## CuSr2AsN (P2_1/m)
r²SCAN results
remark: metallic, and in good metals electrons carry most of the heat
B/G ratio: 1.86
longitudinal speed of sound: 4.55 km/s
transverse sound velocity: 2.55 km/s
average elastic wave velocity v_m: 2.83 km/s
T_D: 301 K
κ_min: 0.68 W m⁻¹ K⁻¹